With DFT (r2SCAN), we obtain for LaGeSbO₆ (space group P312, trigonal) an elastic tensor component C11 of 288 GPa, an elastic tensor component C12 of 134 GPa, an elastic tensor component C13 of 96.2 GPa, an elastic tensor component C33 of 195 GPa, an elastic tensor component C44 of 61.0 GPa and an elastic tensor component C15 of 28.1 GPa. With DFT (r2SCAN), we obtain for Ba₂IrO₅ (space group Pnma, orthorhombic) an elastic tensor component C44 of 47.6 GPa, an elastic tensor component C55 of 45.7 GPa and an elastic tensor component C66 of 47.4 GPa. With r²SCAN+rVV10, we obtain for C₉H₉NO₄ (space group P1̄, triclinic) an elastic tensor component C45 of 1.3 GPa, an elastic tensor component C46 of 0.6 GPa and an elastic tensor component C56 of -0.3 GPa. With DFT (r2SCAN), we obtain for La4NiIr (space group C2/m) an elastic tensor component C11 of 20.6 GPa, an elastic tensor component C12 of 17.4 GPa, an elastic tensor component C13 of 17.3 GPa, an elastic tensor component C22 of 57.6 GPa, an elastic tensor component C23 of 36.8 GPa and an elastic tensor component C33 of 53.5 GPa. With DFT (r2SCAN), we obtain for MnP-type PdSi (space group Pnma) an elastic tensor component C11 of 255 GPa, an elastic tensor component C12 of 131 GPa, an elastic tensor component C13 of 109 GPa, an elastic tensor component C22 of 187 GPa, an elastic tensor component C23 of 151 GPa and an elastic tensor component C33 of 254 GPa. With DFT (r2SCAN), we obtain for Mn₃FeAl₄ (space group P4/mmm, tetragonal) an elastic tensor component C11 of 234 GPa, an elastic tensor component C12 of 23.0 GPa, an elastic tensor component C13 of 85.9 GPa, an elastic tensor component C33 of 111 GPa, an elastic tensor component C44 of 112 GPa and an elastic tensor component C66 of 56.7 GPa. With DFT (r2SCAN), we obtain for KCu₃P₃O₈F₆ (space group C2/c, monoclinic) an elastic tensor component C44 of 20.6 GPa, an elastic tensor component C55 of 14.9 GPa, an elastic tensor component C66 of 11.9 GPa, an elastic tensor component C15 of 6.4 GPa, an elastic tensor component C25 of 3.3 GPa and an elastic tensor component C35 of -1.0 GPa. Calculations on KNbS₄ (space group C2/c, monoclinic) with r²SCAN+rVV10 yield an elastic tensor component C46 of 0.1 GPa. With DFT (r2SCAN), we obtain for Ti₃Al₂Sn (space group Cmmm, orthorhombic) an elastic tensor component C11 of 181 GPa, an elastic tensor component C12 of 85.8 GPa, an elastic tensor component C13 of 75.6 GPa, an elastic tensor component C22 of 178 GPa, an elastic tensor component C23 of 74.3 GPa and an elastic tensor component C33 of 194 GPa. Calculations on Cr3Nb5Se20 (space group Pm) with r²SCAN+rVV10 yield an elastic tensor component C11 of 58.4 GPa, an elastic tensor component C12 of 25.2 GPa, an elastic tensor component C13 of 16.7 GPa, an elastic tensor component C22 of 131 GPa, an elastic tensor component C23 of 15.7 GPa and an elastic tensor component C33 of 93.4 GPa. Calculations on C14H20Cl2N2Na2O7S2 (space group C2) with r²SCAN+rVV10 yield an elastic tensor component C46 of 0.3 GPa. With r²SCAN+rVV10, we obtain for C₁₅H₁₂F₂O₂ (space group P1̄, triclinic) an elastic tensor component C11 of 17.6 GPa, an elastic tensor component C12 of 5.4 GPa, an elastic tensor component C13 of 11.0 GPa, an elastic tensor component C22 of 29.4 GPa, an elastic tensor component C23 of 6.5 GPa and an elastic tensor component C33 of 27.2 GPa. With DFT (r2SCAN), we obtain for La₈ZnSi₂ (space group C2/m, monoclinic) an elastic tensor component C11 of 52.0 GPa, an elastic tensor component C12 of 22.4 GPa, an elastic tensor component C13 of 28.0 GPa, an elastic tensor component C22 of 63.4 GPa, an elastic tensor component C23 of 37.1 GPa and an elastic tensor component C33 of 42.4 GPa. Calculations on MgV₂Co₃Sb₃ (space group Cc, monoclinic) with DFT (r2SCAN) yield an elastic tensor component C11 of 246 GPa, an elastic tensor component C12 of 89.3 GPa, an elastic tensor component C13 of 95.0 GPa, an elastic tensor component C22 of 244 GPa, an elastic tensor component C23 of 97.1 GPa and an elastic tensor component C33 of 240 GPa. Calculations on TeSe₂ (space group P1, triclinic) with r²SCAN+rVV10 yield an elastic tensor component C45 of -1.0 GPa, an elastic tensor component C46 of -0.7 GPa and an elastic tensor component C56 of 0.9 GPa. Calculations on La₆Sb₂AsSe₃ (space group C2/m, monoclinic) with r²SCAN+rVV10 yield an elastic tensor component C46 of -11.0 GPa. With r²SCAN+rVV10, we obtain for Ba4Te3Se (space group Pmmm) an elastic tensor component C11 of 59.1 GPa, an elastic tensor component C12 of 9.7 GPa, an elastic tensor component C13 of 33.5 GPa, an elastic tensor component C22 of 82.1 GPa, an elastic tensor component C23 of 9.8 GPa and an elastic tensor component C33 of 59.3 GPa. With DFT (r2SCAN), we obtain for SrCuVO₄(OH) (space group P2₁2₁2₁, orthorhombic) an elastic tensor component C44 of 32.7 GPa, an elastic tensor component C55 of 29.9 GPa and an elastic tensor component C66 of 53.7 GPa. Calculations on Sr₃LaBi₄Cu₂O₁₂ (space group P1, triclinic) with r²SCAN+rVV10 yield an elastic tensor component C11 of 144 GPa, an elastic tensor component C12 of 53.4 GPa, an elastic tensor component C13 of 31.8 GPa, an elastic tensor component C22 of 132 GPa, an elastic tensor component C23 of 28.6 GPa and an elastic tensor component C33 of 81.0 GPa. Calculations on Sb₃Se₄ (space group C2/m, monoclinic) with r²SCAN+rVV10 yield an elastic tensor component C11 of 51.8 GPa, an elastic tensor component C12 of 28.4 GPa, an elastic tensor component C13 of 14.2 GPa, an elastic tensor component C22 of 86.8 GPa, an elastic tensor component C23 of 27.5 GPa and an elastic tensor component C33 of 35.3 GPa. Calculations on Co₂TaTe₂ (space group Pnma, orthorhombic) with r²SCAN+rVV10 yield an elastic tensor component C11 of 48.8 GPa, an elastic tensor component C12 of 20.3 GPa, an elastic tensor component C13 of 17.6 GPa, an elastic tensor component C22 of 153 GPa, an elastic tensor component C23 of 42.8 GPa and an elastic tensor component C33 of 176 GPa. With DFT (r2SCAN), we obtain for Ba₂Hf₇O₁₆ (space group R3̄, rhombohedral) an elastic tensor component C11 of 298 GPa, an elastic tensor component C12 of 152 GPa, an elastic tensor component C13 of 128 GPa, an elastic tensor component C33 of 360 GPa, an elastic tensor component C44 of 103 GPa and an elastic tensor component C14 of 1.6 GPa. With DFT (r2SCAN), we obtain for Pt₅Zn (space group C2/m, monoclinic) an elastic tensor component C44 of 59.7 GPa, an elastic tensor component C55 of 77.5 GPa, an elastic tensor component C66 of 84.9 GPa, an elastic tensor component C15 of 1.7 GPa, an elastic tensor component C25 of 6.9 GPa and an elastic tensor component C35 of -2.7 GPa. With DFT (r2SCAN), we obtain for Sc3Rh2Si3 (space group Cmcm) an elastic tensor component C11 of 234 GPa, an elastic tensor component C12 of 101 GPa, an elastic tensor component C13 of 87.6 GPa, an elastic tensor component C22 of 218 GPa, an elastic tensor component C23 of 86.8 GPa and an elastic tensor component C33 of 240 GPa.